DFT results

tetragonal magnesium zinc oxide Mg4Zn3O7 (I4/mmm, tetragonal), -4.5% (001) biaxial strain, out-of-plane dimension fixed | HSE | calculated direct band gap: 5.199 eV
tetragonal Mo2RhNi intermetallic (P4/mmm, tetragonal) | GGA-PBEsol | elastic-constant Debye temperature TD: 475.7 K
orthorhombic carbon diselenide (Cmce, orthorhombic), at p = 1.5 GPa | PET-OMAD-S+D3(BJ) (machine-learned potential) (remark: doubtful: it relaxed to a cell whose proportions differ from the given one's by over 8%) | min. optical phonon freq. at Γ (imag. as negative): 46.04 cm⁻¹
monoclinic strontium calcium cadmium oxide SrCaCd4O6 (C2, monoclinic) | r²SCAN | formation enthalpy: -1.87 eV/atom
tetragonal In4N2PAs (I-4, tetragonal) | r2SCAN+D3(BJ)-ATM+SOC | cell volume per atom: 20.3 Å^3/atom
orthorhombic tungsten vanadium carbide W3VC4 (Pmm2, orthorhombic) | LAK (remark: doubtful: it includes the strain energy of another functional's geometry) | formation enthalpy: -0.13 eV/atom
trigonal Ca2SCl2 (P-3m1, trigonal) | PET-OMat-S+D3(BJ) (machine-learned potential) | elastic constant C44: 10.61 GPa | polycrystalline Poisson's ratio ν (Hill average): 0.255
monoclinic ZrTaIr2 intermetallic (Pm, monoclinic) | GGA-PBEsol | formation enthalpy: -0.68 eV/atom
orthorhombic Mg2LaYSc2Pt4 (C222, orthorhombic) | GGA-PBEsol | cell volume per atom: 20.8 Å^3/atom
hexagonal sodium silver gold selenide Na2AgAuSe2 (P-6m2, hexagonal) | TM | cell volume per atom: 21.6 Å^3/atom
KNa2As (Pmmn) | GGA-PBEsol | elastic-constant Debye temperature TD: 223.2 K
antifluorite dimagnesium carbide, (110) biaxial strain, ε = +0.75% | LDA | strain energy per atom: 1.061 meV atom⁻¹ | ⟨σ∥⟩ (tension positive): 1.744 GPa